| Compound | Symmetry | System | Functional | Remark | Result |
|---|---|---|---|---|---|
| Li4BaBi2 | R-3m | (10-10) surface, 7.0 Å film | HSE12 | doubtful: the cells may differ in a second way, such as a distortion that only some of them made, so their differences needn't come from the stated change | calculated minimum direct energy gap 0.381 eV |
| Zr₃Ir₂AuAl₃(101̄0) surface | P6̄2m | d_slab = 18.9 Å | HSE06 | - | WF 3.95 eV |
| SnBiSe3 | P21/m | (010) surface, 6.0 Å film | WC | - | WF 4.69 eV |
| SnGe4 | Cm | Bi substituting for Sn (site 1 of 2), 1 in 6 | WC | doubtful: it includes the strain energy of another functional's geometry | substitution energy 0.87 eV |
| Sc₄FeTe(001) surface | C2/c | d_slab = 10.1 Å | HISS | - | DOS within ~0.2 eV of E_F 0.617 states/eV per atom |
| BiSbSSe₂ | Pm | - | rVV10 | - | volume per atom 28.1 Å3/atom |
| Au₅Cu₂ | C2/c | - | r2SCAN | - | volume per atom 16.0 Å3/atom |
| TaV₈Mo | C2/m | - | r2SCAN | - | density ρ 8.127 g cm⁻³; average distance from each atom to its closest neighbor 2.530 Å; a-axis lattice constant 12.47 Å; unit cell dimension b 4.272 Å; unit-cell edge length c 5.305 Å; conventional unit cell angle β 98.20 deg |
| K₂ScRuO₆ | Fm3̄m | substitutional calcium impurity at the scandium site (CaSc), 1 out of 4 | OFR2 | doubtful: it includes the strain energy of another functional's geometry | substitution energy 3.39 eV |
| Fe₂HfF₈ | I4̄2m | - | r2SCAN | - | net spin moment 0.73 μB/atom |
| Cd6SSeTe4 | Cm | neutral Cd vacancy (site 5 of 6), 24-atom cell, from the pure elements | HSE06 | doubtful: it includes the strain energy of another functional's geometry | formation energy 3.83 eV |
| Hf2Ti3Rh | R-3m | neutral Hf-on-Rh antisite, 24-atom cell | PBEsol | - | mean outward relaxation of the nearest neighbours around the defect 0.072 Å; maximum atomic displacement in the host lattice 0.277 Å |